Compound & Symmetry & Theory & Result \\
\hline
trigonal ScIn$_4$GaN$_6$ & P3m1 & SevenNet-0 (machine-learned potential) & formation energy from the elements -0.30 eV/atom \\
MgZn2Se3 & P3m1 & mBJ & hole effective mass m$_h$* harmonically averaged over directions 0.588 m_0 \\